Calculated properties

We ran HISS+SOC on a (010) slab of GaIn₄P₄Sb in Imm2 (6.3 Å film) (remark: doubtful: it includes the strain energy of another functional's geometry) and found that its surface energy per unit area is 0.74 J/m2.
We ran OFR2 on a (110) slab of BaPdZn₂ in Cmcm (11.8 Å film) (remark: doubtful: it includes the strain energy of another functional's geometry) and found that its surface energy per unit area is 0.83 J/m2.
We ran rMS-RPBEl on a (010) slab of AlGaSSe₂ in Cc (23.0 Å film) (remark: doubtful: it includes the strain energy of another functional's geometry) and found that its surface energy per unit area is 0.23 J/m2.
When a (001) slab of Co₄Ge₆Zr in I4̄2m (4.3 Å film) is calculated with r2SCAN+rVV10, the surface energy per unit area is 1.79 J/m2.
When a (101̄0) slab of Ni₃Sr₂ in P3̄m1 (7.0 Å film) is calculated with DFT-r2SCAN, the surface energy per unit area is 1.11 J/m2.
We ran LAK on the (0001) surface of corundum-type In2O3 in R-3c (7.3 Å film) (remark: doubtful: it includes the strain energy of another functional's geometry) and found that its surface energy per unit area is 1.45 J/m2.
We ran DFT-PBEsol on a (110) slab of In₂IrRh in Fm3̄m (11.3 Å film) and found that its surface energy per unit area is 1.25 J/m2.
When a (100) slab of InMg₂SnSr in I4mm (9.3 Å film) is calculated with HISS (remark: doubtful: it includes the strain energy of another functional's geometry), the surface energy per unit area is 0.82 J/m2.